Task: estimate the r²SCAN result for a GaMo$_{4}$Te$_{4}$Se$_{4}$(111) slab [F$\bar{4}$3m] (terminated by Mo over 3 Se, from the bulk band edges).
Answer: ionization potential 3.9 eV

Q: What does HSE give for the (101) surface of CdZnSn2As4 [I-4] (ending in half a plane of As over Cd, from the bulk band edges)?
A: The ionization potential is 4.8 eV.

Q: What does r²SCAN give for a Ca$_{2}$PN$_{3}$(021) slab [Cmce] (terminated by Ca over N, Ca (out of CaN), N (out of CaN), P, N and Ca, from the bulk band edges)?
A: The ionization potential is 2.6 eV.

Q: What does r2SCAN+rVV10 give for a C$_{20}$H$_{26}$O$_{16}$Zn$_{2}$(001) slab [P$\bar{1}$] (terminated by 2 H over O, from the bulk band edges)?
A: The ionization potential is 6.1 eV.

Task: estimate the HSE result for a Sr$_{3}$Mg$_{2}$Cu$_{2}$As$_{4}$(10$\bar{1}$2) slab [P$\bar{3}$m1] (terminated by a half-occupied layer of Sr over Cu, from the bulk band edges).
Answer: ionization potential 2.8 eV

Task: estimate the HSE result for a chalcopyrite CuBSe$_{2}$(101) slab (terminated by Cu over Se, from the bulk band edges).
Answer: ionization potential 5.2 eV

Task: estimate the HSE result for the (100) surface of Ba2Hf3O8 [C2/m] (ending in Ba over 4 O, from the bulk band edges).
Answer: ionization potential 3.9 eV

Task: estimate the r²SCAN result for a Cu$_{2}$ZnSiSe$_{2}$S$_{2}$(001) slab [C2] (terminated by a half-occupied layer of Zn over Se, from the bulk band edges).
Answer: ionization potential 5.2 eV

Q: What does r2SCAN+rVV10 give for an Ag$_{2}$RuO$_{2}$F$_{4}$(001) slab [C2/m] (terminated by O over Ag, from the bulk band edges)?
A: The ionization potential is 6.4 eV.

Q: What does r²SCAN give for a NaS$_{2}$(112) slab [I$\bar{4}$2d] (terminated by a half-occupied layer of Na over Na and S, from the bulk band edges)?
A: The ionization potential is 4.6 eV.

Task: estimate the HSE result for a Cu$_{2}$InGaTe$_{4}$(101) slab [I$\bar{4}$2m] (terminated by In over Te, from the bulk band edges).
Answer: ionization potential 5.0 eV

Q: What does r2SCAN+U+rVV10 give for a RbTiBr$_{3}$(001) slab [P$\bar{1}$] (terminated by RbBr over 2 Br, from the bulk band edges)?
A: The ionization potential is 4.2 eV.

Task: estimate the HSE result for the (210) surface of Cu3N [Pm-3m] (ending in Cu2N over Cu, from the bulk band edges).
Answer: ionization potential 5.0 eV

Q: What does r²SCAN give for an Al$_{2}$SiO$_{4}$F$_{2}$(110) slab [Pnma] (terminated by a half-occupied layer of O over Al, O, O, SiF$_{2}$, AlO, AlO, SiF$_{2}$, O, O, Al, 2 O and Al, from the bulk band edges)?
A: The ionization potential is 8.1 eV.

Task: estimate the HSE result for the (101) surface of CaCrP2O7 [P-1] (ending in half a plane of O over Cr, from the bulk band edges).
Answer: ionization potential 6.2 eV

Task: estimate the r²SCAN result for a beta-MoSi$_{2}$(0001) slab [P6$_{2}$22] (terminated by MoSi$_{2}$ over MoSi$_{2}$, from the bulk band edges).
Answer: ionization potential 3.9 eV

Q: What does r2SCAN+rVV10 give for the (110) surface of Ag2Al2Te3S [C2] (ending in Ag over Te, from the bulk band edges)?
A: The ionization potential is 5.4 eV.

Q: What does r2SCAN+rVV10 give for a cubic perovskite CsGeBr$_{3}$(221) slab (terminated by GeBr$_{2}$ over CsBr, from the bulk band edges)?
A: The ionization potential is 4.7 eV.

Task: estimate the r²SCAN result for the (100) surface of HgZnS2 [Pmc21] (ending in ZnS over HgS, from the bulk band edges).
Answer: ionization potential 6.0 eV

Q: What does HSE give for the (10-10) surface of Y3MnAlS7 [P63] (ending in half a plane of Mn over S, from the bulk band edges)?
A: The ionization potential is 5.6 eV.

Q: What does r²SCAN give for an AgCrHfS$_{4}$(001) slab [Imma] (terminated by 2 S over 2 Hf, from the bulk band edges)?
A: The ionization potential is 5.8 eV.

Q: What does r²SCAN give for a Ti$_{2}$Pt$_{2}$AlSb(112) slab [I$\bar{4}$2d] (terminated by AlSb over Pt, from the bulk band edges)?
A: The ionization potential is 5.0 eV.

Task: estimate the r2SCAN+U result for a SrNiRuO$_{6}$(11$\bar{1}$) slab [C2] (terminated by 1.5 O (out of 2 O) over Ru, from the bulk band edges).
Answer: ionization potential 5.7 eV

Task: estimate the HSE result for the (110) surface of Cs2HgO2 [I4/mmm] (ending in Cs2HgO2 over Cs2HgO2, from the bulk band edges).
Answer: ionization potential 4.6 eV